DFT results

r2SCAN run on Mn2Pd3CuIn2 (space group R3m) finished: largest atomic moment = 4.17 μB, magnetisation = 0.81 T, size of the spin polarisation at Fermi level = 6 %, lead of parallel spins over the best other order = 16 meV per magnetic atom
r2SCAN run on Mn2FeAl3 (space group P4/mmm) (remark: the magnetic order is undecided) finished: largest atomic moment = 2.83 μB, magnetisation = 0.44 T, size of the spin polarisation at Fermi level = 7 %, lead of parallel spins over the best other order = -39 meV per magnetic atom